Calculated properties

Within transition-state theory on ωB97M-V//r2SCAN+rVV10, the reaction O-H* + Ru(C6H6)(chd) → O-Ru(C6H6)(chd·H)* (Ru(C6H6)(chd) = (benzene)(1,3-cyclohexadiene)ruthenium) at a full inhibitor layer of acetic acid (bound by AcOH + OH* → C2H3O2* + H2O; 0.7 per nm²) on methylated amorphous SiO2 with 2.8 Si-CH3/nm² and 1.4 OH/nm² (model of SiOCH) (1.45 nm² cell, gas at 10 Pa) (remark: not checked against measurements; a spectator ligand has slipped on or left its metal; from a constrained structure, not a true saddle; one patch of a glass that a learned potential made; the slab may have a lower form; with estimated vibrations) is found to have an activation energy of the reaction from the adsorbed state, from the local Arrhenius slope at 250 °C of 2.30 eV, a log10 of the rate constant from the adsorbed state in s⁻¹ at 250 °C of -10.6, a log10 of the rate constant of the reverse reaction in s⁻¹ at 250 °C of 3.8 and a base-10 logarithm of the per-site forward rate in s⁻¹ at 250 °C, assuming no reverse reaction of -18.9. The reaction Ru(dmbd)(CO)2* + H2 → Ru(dmbd)(CO)2(H2) (which leaves the surface) on β-Si3N4(0001) with 6.0 OH and 6.0 NH per nm², carrying the product of Ru(dmbd)(CO)3 → Ru(dmbd)(CO)2* + CO (1.50 nm² cell, gas at 10 Pa) was studied in transition-state theory on ωB97M-V//r2SCAN+rVV10 (remark: not checked against measurements; the saddle may be that of another motion; the slab has a lower form), where its activation energy of the reaction from the adsorbed state, from the local Arrhenius slope at 250 °C equals 0.48 eV, its log10 of the rate constant from the adsorbed state in s⁻¹ at 250 °C equals 7.8, its log10 of the rate constant of the reverse reaction in s⁻¹ at 250 °C equals 7.2 and its log10 of the reaction probability per impingement at T = 250 °C equals -4.9.